Relaxed structures from a DFT study of Hf on Si's site near the interface of HfO2 on Si(001)

They can include metastable forms and reference structures, such as a clean host or a free molecule. Learned potentials proposed many of the starting structures, and made any amorphous part.

A periodic cell (H4Hf40O90Si103, charge -1, net moment 1 μB), relaxed in r2SCAN:
237
Lattice="10.8885 0 0 0 10.8885 0 -0.3885 -0.5417 31.6355" pbc="T T T"
O 0.972 4.166 0.136
O 1.239 9.284 0.071
Si 10.823 10.296 0.349
Si 5.381 10.738 0.38
Si 2.21 3.092 0.524
Si 2.302 8.184 0.649
Si 7.266 3.236 0.729
Si 5.655 5.065 0.725
Si 10.753 5.235 0.714
Hf 8.374 8.982 0.916
Si 1.06 1.241 1.611
Si 3.891 9.473 1.78
Si 6.369 1.399 1.873
Si 9.173 4.003 1.903
Si 3.785 4.157 1.932
Si 6.826 6.83 1.856
Si 1.007 6.798 2.002
Si 10.297 8.206 2.988
Si 7.87 10.821 2.961
Si 2.446 -0.028 3.085
Si 10.612 2.555 3.099
Si 5.233 8.095 3.154
Si 5.012 2.685 3.268
Si 7.927 5.396 3.327
Si 2.43 5.462 3.293
Si 9.195 1.24 4.445
Si 0.97 9.456 4.367
Si 1.054 3.987 4.51
Si 6.552 9.535 4.47
Si 3.731 1.268 4.588
Si 6.48 4.02 4.57
Si 3.82 6.819 4.578
Si 9.309 6.788 4.591
Si 10.59 -0.066 5.826
Si 2.376 8.167 5.835
Si 5.169 -0.071 5.885
Si 7.887 2.634 5.859
Si 2.406 2.666 5.917
Si 5.155 5.416 5.927
Si 10.635 5.378 5.906
Si 7.888 8.154 5.868
Si 1.04 1.297 7.236
Si 9.248 4.016 7.225
Si 6.541 6.795 7.243
Si 3.774 9.481 7.223
Si 9.259 9.48 7.25
Si 6.532 1.294 7.255
Si 3.796 4.033 7.273
Si 1.109 6.754 7.258
Si 7.906 -0.051 8.63
Si 2.445 -0.035 8.582
Si 5.187 2.673 8.621
Si 10.609 2.678 8.606
Si 2.466 5.407 8.649
Si 7.917 5.416 8.572
Si 5.151 8.127 8.593
Si 10.624 8.117 8.615
Si 6.577 4.068 9.945
Si 3.801 1.306 9.971
Si 9.279 1.326 9.984
Si 1.093 4.024 9.993
Si 9.275 6.739 9.982
Si 3.857 6.759 10.003
Si 1.128 9.483 9.958
Si 6.516 9.472 9.977
Si 5.16 -0.043 11.346
Si 10.687 -0.021 11.315
Si 7.95 2.741 11.316
Si 2.497 8.142 11.337
Si 7.873 8.078 11.325
Si 2.471 2.669 11.362
Si 5.237 5.389 11.353
Si 10.653 5.401 11.371
Si 6.526 1.414 12.604
Si 9.29 9.477 12.564
Si 3.876 4.019 12.701
Si 1.185 6.756 12.699
Si 1.136 1.312 12.769
Si 9.309 4.049 12.769
Si 6.568 6.718 12.783
Si 3.83 9.474 12.763
Si 7.944 0.04 13.795
Si 10.641 8.139 13.938
Si 5.228 2.691 14.112
Si 2.603 5.41 14.078
Si 5.178 8.081 14.127
Si 2.502 -0.034 14.17
Si -0.168 2.725 14.15
Si 7.954 5.369 14.187
Si 6.657 9.58 15.146
Si 9.211 1.312 15.291
Si 9.441 6.754 15.406
Si 1.086 9.409 15.406
Si 3.938 1.29 15.549
Si 1.286 4.081 15.508
Si 6.561 4.019 15.591
Si 3.893 6.715 15.629
Si 8.108 8.348 16.431
Si 10.321 -0.28 16.554
Si 5.542 -0.019 16.743
Si 0.32 5.857 16.713
Si 1.959 7.617 16.65
Si 7.659 2.294 16.773
Si 2.907 2.956 16.877
Si 5.131 5.204 17.11
O 9.172 9.494 17.204
O 6.618 1.109 17.326
O 6.992 7.66 17.354
O 4.021 4.012 17.566
O 10.617 0.418 18.023
H 8.358 2.845 17.962
O 5.015 9.891 17.974
H 2.151 8.054 18.054
O -0.011 5.41 18.233
O 2.35 2.292 18.261
O 5.73 5.754 18.541
Hf 6.003 8.001 19.059
Hf 9.27 10.228 19.316
O 7.753 8.985 19.434
Hf 1.037 1.399 19.475
O 3.941 7.894 19.605
O 1.717 10.299 19.556
Hf 3.725 10.012 19.716
O 10.616 2.84 19.807
O 8.137 0.898 19.909
O 8.617 6.15 19.872
O 4.396 1.068 19.966
Hf 10.157 4.859 19.991
O 6.039 3.025 20.054
Hf 4.017 3.174 20.26
O 10.153 8.745 20.323
O 2.554 4.572 20.516
Hf 6.879 4.953 20.477
O 5.531 9.719 20.641
O 8.557 3.782 20.703
O 10.536 0.376 20.797
Hf 6.308 0.866 20.816
O 6.556 7.121 20.764
O 2.156 1.992 21.071
O 4.88 5.067 21.103
Hf 3.402 6.627 21.169
Hf 8.419 7.853 21.187
Hf 9.265 2.007 21.413
Hf 0.916 9.591 21.491
O 0.403 5.29 21.556
O 1.58 7.653 21.592
O 3.005 10.075 21.643
O 7.648 9.928 21.919
O 7.363 1.944 22.226
O 4.148 2.877 22.284
Hf 1.72 3.825 22.303
O 9.197 6.373 22.438
O 4.47 7.686 22.38
O 6.965 4.956 22.535
O -0.156 2.837 22.576
O 5.308 0.458 22.676
Hf 3.264 0.861 22.767
Hf 5.746 9.125 22.824
O 10.255 8.764 22.871
O 3.113 5.44 22.965
Hf 0.221 6.785 23.014
O 1.169 -0.221 23.265
Hf 5.091 4.55 23.282
O 7.482 7.987 23.27
O 9.323 0.771 23.387
O 2.116 2.272 23.686
Hf 8.689 9.78 23.729
Hf 0.29 1.486 24.103
Hf 6.83 1.524 24.144
O 0.94 5.063 24.066
Hf 7.9 6.036 24.056
O 1.719 7.746 24.346
O 3.424 -0.289 24.486
O 6.088 3.306 24.512
O 6.754 10.392 24.496
O 5.811 6.021 24.573
O 5.109 8.581 24.836
O 10.013 6.679 24.856
Hf 2.701 6.025 24.971
O 3.753 4.274 25.131
O 8.638 4.448 25.227
Hf 1.774 9.581 25.293
O 0.368 2.878 25.545
O 5.171 1.372 25.605
O 8.964 9.625 25.711
O 0.848 0.411 25.797
O 8.103 1.554 25.752
Hf -0.282 4.815 25.768
O 7.741 7.049 25.901
Hf 4.89 10.293 25.946
Hf 5.776 7.254 26.221
Hf 4.51 3.062 26.464
O 3.728 6.893 26.5
O 1.49 5.677 26.56
Hf 9.514 7.793 26.597
O 0.462 8.698 26.732
O 3.159 9.524 26.808
Hf 7.878 3.333 26.87
O 6.048 4.278 27.009
O 6.321 9.193 27.133
Hf 8.132 -0.101 27.312
O 9.89 3.414 27.345
Hf 0.633 1.848 27.364
O 2.648 2.729 27.387
O 9.998 5.995 27.543
O 9.939 0.536 27.836
O 4.618 0.339 27.95
O 7.162 1.723 27.978
Hf 2.413 6.685 28.13
O 9.009 8.932 28.216
O 6.282 6.755 28.297
O 1.559 0.26 28.545
O 3.782 5.306 28.571
Hf 0.055 9.763 28.697
O 4.842 2.962 28.845
O 7.989 4.269 28.771
Hf 3.249 9.971 28.862
Hf 10.215 4.599 28.997
O 1.773 8.498 29.004
O 0.651 3.009 29.064
Hf 5.969 4.912 29.072
O 7.092 -0.385 29.201
Hf 2.657 3.666 29.22
O 1.29 5.393 29.24
Hf 5.749 1.19 29.306
O 4.535 8.499 29.295
Hf 6.508 8.564 29.306
O 10.263 10.293 30.442
O 4.437 0.009 30.588
O 7.972 7.555 30.603
O 2.7 2.446 30.789
O 4.873 4.832 30.806
H 7.1 2.32 30.874
O 9.573 5.302 30.925
Si 7.858 5.932 31.111
H 2.554 6.9 31.159
O 6.271 9.218 31.534

A periodic cell (H4Hf40O90Si103, charge -2), relaxed in r2SCAN:
237
Lattice="10.8885 0 0 0 10.8885 0 -0.3885 -0.5417 31.6355" pbc="T T T"
O 1.101 4.15 0.236
O 1.446 9.452 0.155
Si 10.878 10.252 0.434
Si 5.447 10.725 0.384
Si 2.332 3.077 0.562
Si 2.39 8.22 0.675
Si 7.403 3.199 0.776
Si 5.919 5.109 0.786
Si 10.841 5.195 0.776
Hf 8.471 8.912 0.862
Si 1.157 1.236 1.637
Si 4.006 9.45 1.826
Si 6.476 1.365 1.885
Si 3.953 4.18 1.885
Si 9.28 3.976 1.983
Si 1.091 6.804 2.005
Si 6.956 6.85 1.995
Si 7.99 10.771 2.941
Si 10.389 8.212 2.98
Si 2.541 -0.041 3.109
Si 10.73 2.542 3.15
Si 5.351 8.088 3.216
Si 5.133 2.69 3.264
Si 2.558 5.464 3.26
Si 8.045 5.379 3.414
Si 1.057 9.439 4.385
Si 9.289 1.206 4.451
Si 1.174 4.002 4.515
Si 6.664 9.546 4.502
Si 3.832 1.279 4.588
Si 6.587 3.994 4.613
Si 3.919 6.8 4.597
Si 9.436 6.799 4.624
Si 10.681 -0.081 5.846
Si 2.469 8.155 5.846
Si 5.266 -0.06 5.899
Si 7.989 2.601 5.881
Si 2.503 2.666 5.927
Si 5.248 5.399 5.95
Si 10.749 5.379 5.928
Si 7.987 8.149 5.893
Si 1.124 1.297 7.242
Si 9.343 4.008 7.229
Si 3.862 9.48 7.226
Si 6.621 1.288 7.285
Si 3.882 4.026 7.297
Si 1.206 6.751 7.285
Si 6.628 6.79 7.258
Si 9.347 9.476 7.277
Si 2.522 -0.041 8.587
Si 5.266 2.666 8.643
Si 10.688 2.671 8.618
Si 7.999 5.404 8.578
Si 5.228 8.122 8.603
Si 10.705 8.108 8.634
Si 7.984 -0.064 8.655
Si 2.548 5.398 8.673
Si 3.867 1.299 9.982
Si 9.349 1.325 9.997
Si 1.161 4.019 10.009
Si 6.648 4.068 9.957
Si 9.344 6.731 9.992
Si 3.929 6.759 10.018
Si 1.198 9.484 9.97
Si 6.583 9.463 9.995
Si 10.747 -0.027 11.326
Si 8.009 2.734 11.328
Si 2.555 8.136 11.347
Si 7.934 8.064 11.336
Si 5.216 -0.053 11.357
Si 2.531 2.658 11.374
Si 5.301 5.384 11.365
Si 10.71 5.392 11.384
Si 6.573 1.411 12.611
Si 9.341 9.474 12.571
Si 3.927 4.017 12.709
Si 1.232 6.756 12.707
Si 1.187 1.308 12.781
Si 9.357 4.045 12.781
Si 6.62 6.712 12.797
Si 3.877 9.47 12.775
Si 7.982 0.031 13.798
Si 10.682 8.134 13.948
Si 5.267 2.684 14.12
Si 2.64 5.403 14.082
Si 5.219 8.074 14.132
Si 2.541 -0.043 14.182
Si -0.129 2.716 14.157
Si 7.995 5.359 14.2
Si 6.683 9.582 15.151
Si 9.24 1.307 15.293
Si 9.469 6.755 15.413
Si 1.117 9.408 15.422
Si 1.31 4.082 15.51
Si 3.963 1.292 15.558
Si 6.59 4.014 15.601
Si 3.921 6.712 15.629
Si 8.122 8.339 16.436
Si 10.335 10.6 16.559
Si 5.558 -0.021 16.747
Si 0.341 5.856 16.721
Si 1.985 7.61 16.655
Si 7.685 2.286 16.777
Si 2.914 2.954 16.882
Si 5.142 5.199 17.105
O 9.186 9.485 17.204
O 6.643 1.1 17.328
O 6.993 7.649 17.341
O 4.029 4.012 17.564
O 10.601 0.427 18.023
H 8.387 2.833 17.966
O 5.013 9.89 17.97
H 2.175 8.041 18.059
O -0.006 5.414 18.238
O 2.338 2.308 18.267
O 5.726 5.759 18.534
Hf 5.98 8.008 19.038
Hf 9.239 10.245 19.312
O 7.72 9.003 19.408
Hf 1.009 1.412 19.475
O 3.918 7.903 19.593
O 1.69 10.31 19.552
Hf 3.696 10.02 19.719
O 10.587 2.854 19.797
O 8.589 6.162 19.846
O 8.105 0.919 19.888
O 4.362 1.078 19.937
Hf 10.128 4.875 19.99
O 5.999 3.034 20.052
Hf 3.971 3.184 20.254
O 10.121 8.76 20.312
O 2.506 4.576 20.505
Hf 6.846 4.968 20.462
O 5.501 9.734 20.637
O 8.525 3.795 20.691
O 6.529 7.136 20.74
O 10.5 0.391 20.788
Hf 6.275 0.886 20.796
O 2.111 1.988 21.076
O 4.837 5.079 21.078
Hf 3.364 6.639 21.165
Hf 8.387 7.871 21.175
Hf 9.234 2.021 21.406
Hf 0.88 9.604 21.492
O 0.369 5.303 21.554
O 1.547 7.67 21.591
O 2.976 10.087 21.644
O 7.631 9.941 21.887
O 7.33 1.95 22.199
O 4.071 2.902 22.275
Hf 1.685 3.837 22.31
O 9.159 6.388 22.41
O 4.446 7.695 22.355
O 6.921 4.991 22.509
O -0.198 2.848 22.576
O 5.256 0.484 22.66
Hf 3.207 0.878 22.778
Hf 5.711 9.15 22.8
O 10.221 8.777 22.859
O 3.067 5.457 22.96
Hf 0.183 6.796 23.015
O 1.116 -0.194 23.249
O 7.438 8.004 23.242
Hf 5.051 4.57 23.267
O 9.265 0.795 23.392
O 2.06 2.291 23.704
Hf 8.65 9.791 23.721
Hf 7.857 6.054 24.037
Hf 0.237 1.498 24.121
Hf 6.806 1.529 24.12
O 0.895 5.068 24.061
O 6.054 3.302 24.413
O 1.672 7.754 24.364
O 6.716 10.392 24.446
O 3.332 -0.236 24.511
O 5.747 6.043 24.552
O 9.944 6.694 24.82
O 5.007 8.629 24.799
Hf 2.656 6.017 24.984
O 3.7 4.257 25.134
O 8.567 4.448 25.193
Hf 1.704 9.587 25.331
O 5.142 1.39 25.594
O 0.276 2.864 25.583
O 8.928 9.654 25.693
O 0.752 0.402 25.808
O 8.037 1.568 25.759
Hf 10.535 4.813 25.757
O 7.672 7.088 25.855
Hf 4.811 10.323 25.946
Hf 5.712 7.315 26.178
Hf 4.395 3.019 26.482
O 3.689 6.864 26.526
O 1.44 5.671 26.553
Hf 9.44 7.806 26.584
O 0.4 8.677 26.762
O 3.1 9.536 26.824
Hf 7.809 3.348 26.861
O 5.948 4.249 26.923
O 6.26 9.262 27.072
Hf 8.043 -0.089 27.309
Hf 0.493 1.832 27.424
O 2.53 2.718 27.389
O 9.777 3.434 27.373
O 9.898 5.978 27.398
O 9.849 0.504 27.889
O 4.52 0.402 27.955
O 7.106 1.767 27.998
Hf 2.334 6.698 28.145
O 6.187 6.813 28.209
O 8.865 8.947 28.187
O 1.454 0.231 28.579
O 3.687 5.338 28.733
O 4.758 3.01 28.811
O 7.856 4.407 28.762
Hf -0.031 9.696 28.759
Hf 5.858 4.957 28.923
Hf 3.193 9.985 28.896
Hf 10.066 4.731 29.008
O 1.746 8.495 29.016
O 0.522 3.024 29.099
O 6.997 -0.352 29.18
Hf 2.489 3.66 29.202
O 1.199 5.398 29.195
Hf 5.673 1.231 29.314
O 4.502 8.547 29.296
Hf 6.492 8.569 29.323
O 7.848 7.482 30.533
O 10.22 10.223 30.514
O 4.436 0.03 30.625
Si 9.529 7.063 30.643
O 2.733 2.465 30.76
O 5.484 4.99 30.842
H 7.19 2.325 30.908
O 9.666 5.21 31.023
H 2.603 6.95 31.15
O 6.297 9.198 31.486

A periodic cell (H4Hf40O90Si103, charge +2), relaxed in HSE06:
237
Lattice="10.8885 0 0 0 10.8885 0 -0.3885 -0.5417 31.6355" pbc="T T T"
O 1.265 9.32 0.112
O 6.129 9.348 0.075
Si 7.341 8.019 0.19
Hf 8.025 10.537 0.155
O 1.088 4.017 0.287
Si 5.04 10.598 0.461
Si 2.313 2.957 0.555
Si 2.376 8.2 0.64
Si 7.335 3.18 0.701
Si 5.593 4.883 0.677
Si 10.847 5.147 0.662
Si 0.171 10.104 1.078
Si 1.198 1.226 1.843
Si 6.391 1.305 1.788
Si 9.236 3.995 1.887
Si 6.545 6.639 1.905
Si 1.17 6.71 1.932
Si 3.845 4.01 1.968
Si 3.773 9.449 2.027
Si 10.797 8.394 2.965
Si 7.97 10.751 2.971
Si 10.657 2.592 3.169
Si 5.239 8.083 3.246
Si 2.562 0.053 3.343
Si 5.184 2.668 3.304
Si 2.556 5.425 3.296
Si 8.041 5.473 3.264
Si 9.408 6.989 4.429
Si 9.258 1.24 4.469
Si 1.128 4.029 4.528
Si 6.612 9.538 4.486
Si 6.643 4.06 4.566
Si 3.889 6.772 4.648
Si 1.185 9.516 4.593
Si 3.908 1.349 4.713
Si 10.712 5.515 5.817
Si 10.648 -0.039 5.895
Si 7.995 2.662 5.883
Si 5.265 5.394 5.949
Si 7.989 8.203 5.86
Si 5.298 -0.047 5.95
Si 2.491 2.731 5.96
Si 2.53 8.154 5.959
Si 9.359 4.1 7.179
Si 6.653 6.806 7.231
Si 1.132 1.332 7.257
Si 6.646 1.332 7.298
Si 3.888 4.059 7.319
Si 1.177 6.773 7.292
Si 3.913 9.502 7.288
Si 9.328 9.505 7.294
Si 2.53 -0.016 8.598
Si 5.267 2.684 8.65
Si 10.703 2.744 8.587
Si 8.011 5.434 8.57
Si 5.278 8.135 8.617
Si 10.697 8.137 8.64
Si 7.993 -0.022 8.671
Si 2.543 5.429 8.674
Si 6.66 4.091 9.944
Si 3.877 1.318 9.988
Si 9.371 1.379 9.974
Si 1.176 4.045 10.009
Si 3.941 6.786 10.008
Si 9.351 6.753 9.994
Si 1.204 9.505 9.968
Si 6.606 9.492 10.005
Si -0.127 0.014 11.305
Si 8.023 2.762 11.316
Si 5.308 5.403 11.347
Si 7.95 8.088 11.334
Si 2.57 8.159 11.339
Si 5.226 -0.036 11.355
Si 2.542 2.679 11.367
Si 10.725 5.414 11.377
Si 9.36 9.502 12.548
Si 6.59 1.429 12.593
Si 3.945 4.031 12.691
Si 1.255 6.766 12.696
Si 1.204 1.327 12.769
Si 9.377 4.064 12.769
Si 6.632 6.731 12.777
Si 3.889 9.488 12.768
Si 7.993 0.043 13.779
Si 10.703 8.156 13.913
Si -0.108 2.731 14.141
Si 5.285 2.699 14.099
Si 2.663 5.405 14.07
Si 5.229 8.081 14.113
Si 2.557 -0.023 14.167
Si 8.008 5.378 14.174
Si 6.691 9.589 15.13
Si 9.257 1.322 15.262
Si 9.49 6.775 15.372
Si 1.136 9.415 15.386
Si 3.989 1.304 15.538
Si 1.341 4.079 15.502
Si 6.613 4.025 15.571
Si 3.942 6.715 15.608
Si 8.149 8.36 16.4
Si 10.357 -0.278 16.514
Si 2.002 7.616 16.615
Si 5.58 -0.009 16.733
Si 7.702 2.293 16.741
Si 0.361 5.866 16.668
Si 2.963 2.959 16.884
Si 5.178 5.206 17.08
O 9.197 9.514 17.18
O 6.669 1.107 17.298
O 7.055 7.702 17.367
O 4.074 4.021 17.571
H 8.403 2.834 17.934
O 10.646 0.43 17.986
H 2.187 8.05 18.019
O 5.035 9.93 17.989
O 0.009 5.409 18.183
O 2.47 2.296 18.314
O 5.779 5.767 18.509
Hf 6.011 7.995 19.029
Hf 9.268 10.246 19.258
Hf 1.042 1.384 19.424
O 7.744 9.012 19.489
O 1.726 10.299 19.543
O 3.937 7.883 19.573
Hf 3.719 9.992 19.701
O 10.626 2.82 19.786
O 8.655 6.145 19.836
O 8.12 0.883 19.933
Hf 10.181 4.82 19.913
O 6.01 3.022 20.025
O 4.385 1.028 20.117
Hf 3.997 3.145 20.161
O 10.172 8.749 20.204
Hf 6.851 4.926 20.429
O 2.523 4.547 20.452
O 8.552 3.778 20.632
O 5.5 9.677 20.647
O 6.578 7.106 20.728
O 10.53 0.37 20.75
Hf 6.328 0.823 20.893
O 4.84 5.051 21.032
O 2.116 1.967 21.056
Hf 3.313 6.561 21.059
Hf 8.494 7.761 21.066
Hf 9.255 2.016 21.378
Hf 0.892 9.576 21.436
O 0.384 5.269 21.507
O 1.533 7.633 21.535
O 2.983 10.05 21.655
O 7.479 10.127 22.019
O 7.351 1.997 22.235
O 4.092 2.883 22.226
Hf 1.691 3.787 22.247
O 4.421 7.569 22.316
O 9.169 6.306 22.426
O 6.917 4.928 22.496
O -0.181 2.835 22.563
Hf 3.266 0.888 22.696
O 10.153 8.704 22.7
Hf 5.674 9.001 22.671
O 5.317 0.43 22.82
O 3.016 5.433 22.889
Hf 0.19 6.752 22.961
Hf 5.005 4.551 23.179
O 7.452 7.995 23.158
O 1.076 -0.282 23.278
O 9.321 0.771 23.355
Hf 8.669 9.77 23.611
O 2.085 2.248 23.656
Hf 7.88 6.002 23.996
Hf 0.261 1.494 24.091
Hf 6.798 1.564 24.127
O 0.866 5.045 24.059
O 1.617 7.765 24.3
O 5.92 3.276 24.441
O 3.339 -0.193 24.501
O 5.777 6.027 24.472
O 5.137 8.782 24.722
O 9.975 6.642 24.832
O 6.982 -0.333 24.896
Hf 2.579 6.025 24.91
O 3.695 4.341 25.049
Hf 1.711 9.646 25.186
O 8.543 4.503 25.365
O 9.181 9.565 25.548
O 0.272 2.874 25.567
O 5.163 1.406 25.744
O 8.152 1.717 25.735
O 7.679 7.191 25.735
O 0.832 0.45 25.805
Hf 10.557 4.807 25.795
Hf 5.692 7.298 25.965
Hf 4.762 10.378 25.965
O 3.675 6.973 26.347
Hf 4.446 3.148 26.391
Hf 9.43 7.708 26.529
O 1.461 5.708 26.568
O 0.385 8.746 26.727
Hf 8.071 -0.117 26.786
O 3.033 9.608 26.787
Hf 7.869 3.316 27.027
O 6.029 4.194 27.008
O 6.331 9.334 27.151
Hf 0.541 1.858 27.383
O 2.648 2.69 27.384
O 9.876 3.455 27.466
O 9.97 6.028 27.557
O 9.862 0.483 27.718
O 6.15 6.766 27.912
O 7.163 1.449 28.029
O 4.604 0.168 28.089
Hf 2.542 6.727 28.097
O 8.944 8.914 28.15
O 3.842 5.216 28.405
Hf -0.044 9.652 28.425
O 1.388 0.224 28.619
O 4.85 2.88 28.898
O 7.783 4.25 28.88
Hf 3.046 9.968 28.88
Hf 5.932 5.021 29.01
O 4.181 8.226 28.975
Hf 6.128 8.436 29.033
O 1.604 8.468 28.98
O 0.728 3.024 29.09
Hf 10.417 4.702 29.074
Hf 2.734 3.605 29.219
Hf 5.735 1.15 29.326
O 1.458 5.412 29.252
O 6.895 10.292 29.925
O 6.701 6.862 30.305
O 4.136 -0.265 30.636
O 2.758 2.347 30.799
O 4.894 4.741 30.771
H 7.224 2.28 30.862
O 9.859 5.166 30.898
H 2.763 7.145 31.119
O 9.558 10.013 31.581

A periodic cell (H4Hf40O90Si103, charge +1, net moment 1 μB), relaxed in HSE06:
237
Lattice="10.8885 0 0 0 10.8885 0 -0.3885 -0.5417 31.6355" pbc="T T T"
Si 7.482 8.092 0.156
O 1.023 9.36 0.238
O 1.204 4.207 0.325
Si 5.13 10.652 0.37
Si 2.397 3.097 0.546
Si 7.359 3.252 0.562
Si -0.002 10.579 0.579
Si 5.671 4.966 0.663
Si 10.841 5.206 0.702
Si 2.164 8.261 0.722
Si 6.571 1.284 1.546
Si 1.269 1.335 1.715
Si 9.256 3.949 1.858
Si 6.665 6.686 1.878
Si 3.825 9.426 1.899
Si 3.95 4.055 1.976
Si 0.964 6.82 2.076
Si 8.727 10.087 2.834
Si 10.696 2.543 3.129
Si 2.535 -0.033 3.214
Si 5.303 2.539 3.187
Si 5.288 8.063 3.189
Si 2.524 5.441 3.282
Si 8.069 5.398 3.268
Si 10.47 8.301 3.376
Si 9.421 1.008 4.377
Si 6.848 9.394 4.37
Si 1.2 3.931 4.511
Si 6.694 3.927 4.52
Si 3.973 1.22 4.584
Si 3.959 6.713 4.604
Si 1.22 9.443 4.607
Si 9.402 6.699 4.689
Si 8.078 2.472 5.772
Si 5.431 10.721 5.807
Si 2.592 2.607 5.897
Si 5.321 5.288 5.902
Si 10.793 5.289 5.928
Si 7.989 8.048 5.944
Si 2.604 8.069 5.933
Si 10.765 10.785 5.951
Si 6.699 1.221 7.23
Si 9.403 3.882 7.19
Si 4.022 9.415 7.22
Si 1.242 1.259 7.276
Si 3.942 3.964 7.279
Si 1.247 6.68 7.287
Si 6.657 6.668 7.276
Si 9.384 9.407 7.284
Si 2.637 -0.116 8.571
Si 8.036 -0.118 8.646
Si 5.331 2.586 8.602
Si 10.769 2.613 8.621
Si 8.063 5.287 8.553
Si 5.306 8.036 8.625
Si 10.753 8.041 8.63
Si 2.603 5.331 8.662
Si 6.703 3.98 9.939
Si 1.272 9.416 9.941
Si 3.948 1.232 9.97
Si 9.414 1.262 9.983
Si 1.224 3.963 10.01
Si 9.398 6.644 9.966
Si 3.974 6.694 10.017
Si 6.652 9.4 9.993
Si -0.073 -0.093 11.3
Si 8.069 2.664 11.318
Si 5.355 5.311 11.34
Si 8 7.989 11.312
Si 2.605 8.073 11.342
Si 5.279 -0.12 11.352
Si 2.597 2.589 11.351
Si -0.121 5.333 11.376
Si 9.402 9.405 12.541
Si 6.631 1.345 12.603
Si 3.982 3.95 12.686
Si 1.281 6.696 12.703
Si 1.247 1.246 12.757
Si 9.41 3.988 12.765
Si 6.673 6.65 12.767
Si 3.926 9.413 12.763
Si 8.033 -0.048 13.776
Si -0.156 8.084 13.932
Si 5.32 2.628 14.103
Si -0.072 2.654 14.127
Si 2.691 5.331 14.059
Si 5.268 8.008 14.104
Si 2.592 -0.096 14.17
Si 8.042 5.307 14.177
Si 6.712 9.523 15.14
Si 9.289 1.25 15.249
Si 9.502 6.719 15.389
Si 1.158 9.36 15.404
Si 4.007 1.252 15.544
Si 1.355 4.022 15.491
Si 6.634 3.97 15.579
Si 3.965 6.65 15.591
Si 8.169 8.314 16.431
Si 10.377 10.563 16.541
Si 2.029 7.55 16.61
Si 5.595 -0.056 16.737
Si 7.736 2.235 16.726
Si 0.377 5.809 16.67
Si 2.964 2.914 16.881
Si 5.183 5.16 17.085
O 9.214 9.472 17.204
O 6.707 1.047 17.287
O 7.076 7.676 17.41
O 4.072 3.979 17.554
H 8.449 2.764 17.916
O 10.638 0.414 18.001
H 2.232 7.966 18.016
O 5.036 9.905 18.001
O 0.018 5.374 18.189
O 2.422 2.278 18.297
O 5.758 5.744 18.51
Hf 5.989 8.009 19.041
Hf 9.244 10.27 19.282
Hf 1.024 1.401 19.454
O 7.712 9.044 19.521
O 3.919 7.904 19.593
O 1.709 10.315 19.577
Hf 3.706 10.022 19.735
O 10.595 2.827 19.795
O 8.665 6.162 19.848
Hf 10.177 4.829 19.934
O 8.088 0.903 19.962
O 4.369 1.057 20.091
O 5.986 3.041 20.068
Hf 3.972 3.17 20.233
O 10.146 8.774 20.228
O 2.495 4.574 20.482
Hf 6.83 4.944 20.461
O 8.535 3.806 20.655
O 6.568 7.099 20.708
O 5.479 9.707 20.674
O 10.499 0.392 20.765
Hf 6.294 0.869 20.926
O 2.097 1.999 21.082
O 4.814 5.072 21.064
Hf 3.296 6.596 21.095
Hf 8.477 7.765 21.07
Hf 9.221 2.037 21.408
O 0.358 5.317 21.528
Hf 0.871 9.618 21.477
O 1.516 7.676 21.573
O 2.968 10.087 21.688
O 7.404 10.238 22.088
O 7.312 2.053 22.262
O 4.06 2.918 22.281
Hf 1.662 3.84 22.29
O 4.419 7.605 22.325
O 6.893 4.997 22.522
O 9.143 6.357 22.457
O -0.212 2.884 22.569
O 10.125 8.764 22.725
Hf 5.625 9.077 22.714
Hf 3.196 0.913 22.774
O 5.246 0.473 22.855
O 2.995 5.48 22.926
Hf 0.162 6.804 22.995
O 7.414 8.063 23.14
Hf 4.995 4.607 23.231
O 1.047 -0.205 23.291
O 9.293 0.816 23.348
Hf 8.63 9.819 23.633
O 2.034 2.312 23.697
Hf 7.845 6.088 24.037
Hf 0.205 1.556 24.122
O 0.836 5.107 24.081
Hf 6.753 1.611 24.158
O 1.567 7.827 24.346
O 5.95 3.356 24.47
O 5.749 6.104 24.506
O 3.246 -0.154 24.562
O 5.072 8.847 24.736
O 9.94 6.724 24.855
O 6.918 -0.281 24.962
Hf 2.561 6.089 24.953
O 3.678 4.4 25.102
Hf 1.606 9.686 25.292
O 8.505 4.589 25.375
O 0.217 2.954 25.578
O 9.177 9.682 25.553
O 5.072 1.484 25.701
O 8.13 1.777 25.728
O 7.654 7.32 25.746
O 0.763 0.532 25.838
Hf 10.518 4.892 25.82
Hf 4.701 -0.44 25.985
Hf 5.667 7.391 26.01
O 3.636 7.045 26.383
Hf 4.399 3.196 26.459
O 1.413 5.792 26.582
Hf 9.446 7.829 26.565
Hf 8.011 -0.079 26.845
O 2.969 9.637 26.827
O 0.331 8.839 26.851
Hf 7.817 3.382 27
O 5.989 4.283 27.016
O 6.197 9.373 27.184
Hf 0.465 1.94 27.406
O 2.562 2.788 27.399
O 9.821 3.53 27.462
O 9.91 6.114 27.574
O 9.78 0.588 27.771
O 6.078 6.843 27.948
O 7.056 1.543 27.978
O 4.491 0.303 28.057
Hf 2.468 6.842 28.139
O 8.812 9.052 28.105
O 3.764 5.333 28.461
O 1.299 0.326 28.66
Hf -0.211 9.823 28.674
O 4.793 2.987 28.854
O 7.785 4.346 28.864
Hf 2.952 10.044 28.877
Hf 5.907 5.092 29.01
O 4.08 8.282 29.015
O 0.636 3.113 29.124
Hf 10.295 4.774 29.09
Hf 6.04 8.503 29.103
O 1.496 8.599 29.088
Hf 2.638 3.723 29.21
O 1.353 5.507 29.238
Hf 5.648 1.223 29.32
O 6.878 -0.484 29.798
O 6.769 6.91 30.289
O 4.137 -0.231 30.567
H 7.297 2.475 30.717
O 9.755 10.27 30.709
O 2.77 2.441 30.757
O 4.905 4.843 30.779
O 9.818 5.213 30.95
H 2.362 7.076 31.159
O 5.859 8.878 31.542
Hf 7.799 10.08 31.621
